Computed values

P4/mmm BaNb4O6(001) on F-43m BeS(110)
functional: r2SCAN+rVV10
remark: this method failed a lab check: work of separation
interface separation energy: 0.485 J/m²